We ran r2SCAN on CmFe2 (space group Fd-3m) and found that its E_f is 0.04 eV atom⁻¹.
We ran r2SCAN on Nb4O15Sr6 (space group P-1) and found that its E_f is -3.12 eV atom⁻¹.
When YMgRh2IrZn (space group Cmc21) is calculated with r2SCAN, the E_f is -0.57 eV atom⁻¹.
We ran r2SCAN+U on Cu2O(SO4) (space group I41/amd) and found that its E_f is -1.14 eV atom⁻¹. When Cu2O(SO4) (C2/m) is measured, the formation enthalpy is -223.8 kcal/mol (single crystal, 298 K).
When ClH2NRb2 (space group P2_1/m) is calculated with r2SCAN+rVV10, the E_f is -1.04 eV atom⁻¹.
We ran r2SCAN+rVV10 on Cu2Ge2MoTe5 (space group P-1) and found that its E_f is -0.12 eV atom⁻¹.
We ran r2SCAN on Al2RuSi (space group R-3m) and found that its E_f is -0.32 eV atom⁻¹.
When BiMnNi2 (space group P4/mmm) is calculated with r2SCAN+rVV10, the E_f is 0.11 eV atom⁻¹.
We ran LAK on CaP2Zn2 (space group P-3m1) and found that its E_f is -0.85 eV atom⁻¹.
We ran r2SCAN+U on Cu2O3V (space group P-3) and found that its E_f is -1.47 eV atom⁻¹.
We ran r2SCAN on Fe2LiNbP2 (space group P2_1/m) and found that its E_f is -0.65 eV atom⁻¹.
We ran r2SCAN on Ca4O5Sn (space group P2_1/m) and found that its E_f is -2.82 eV atom⁻¹.
We ran r2SCAN on Co8Ni12P6Sc3 (space group Fm-3m) and found that its E_f is -0.54 eV atom⁻¹.
We ran r2SCAN+U on FeGaO3 (space group C2/m) and found that its E_f is -1.91 eV atom⁻¹.
We ran r2SCAN+U on Au4Mn3O8 (space group P2/m) and found that its E_f is -1.13 eV atom⁻¹.
We ran r2SCAN on NiZrWN4 (space group I4/mcm) and found that its E_f is -0.58 eV atom⁻¹.
When CoPd5Ti2 (space group I4/mmm) is calculated with r2SCAN, the E_f is -0.52 eV atom⁻¹.
We ran r2SCAN on Na4SnTe4 (space group P-42_1c) and found that its E_f is -0.87 eV atom⁻¹.
When Fe2Ga3Ge2Zn (space group P2_1/c) is calculated with r2SCAN, the E_f is 0.01 eV atom⁻¹.
We ran r2SCAN+rVV10 on InSc3Se4 (space group C2/m) (no spin) and found that its E_f is -1.72 eV atom⁻¹.
We ran r2SCAN+U on Fe2Mg3Ni3O9 (space group P31m) and found that its E_f is -1.97 eV atom⁻¹.
When MgFeSb4O12 (space group Cmmm) is calculated with r2SCAN+U, the E_f is -1.87 eV atom⁻¹.
We ran r2SCAN+rVV10 on Sc2SnO4 (space group C2/c) and found that its E_f is -3.15 eV atom⁻¹.
When AlB4Y (space group Pbam) is calculated with r2SCAN, the E_f is -0.54 eV atom⁻¹.
When ZrZnBi2 (space group Pnma) is calculated with r2SCAN+rVV10, the E_f is -0.23 eV atom⁻¹.
We ran r2SCAN+rVV10 on delafossite CuN2Nb and found that its E_f is -0.62 eV atom⁻¹.
We ran r2SCAN on LaNi8 (space group R-3m) and found that its E_f is -0.05 eV atom⁻¹.
When CrRuTcO6 (space group R3) is calculated with r2SCAN+U, the E_f is -1.63 eV atom⁻¹.
We ran r2SCAN+rVV10 on GeSb2Se6 (space group P2_1/c) (no spin) and found that its E_f is -0.17 eV atom⁻¹.
When Au2HfO5 (space group I4_1/amd) is calculated with r2SCAN, the E_f is -1.23 eV atom⁻¹.
When Cu2FNbO4 (space group C2) is calculated with r2SCAN, the E_f is -1.85 eV atom⁻¹.
We ran r2SCAN on Al3C2 (space group C2/c) and found that its E_f is -0.17 eV atom⁻¹.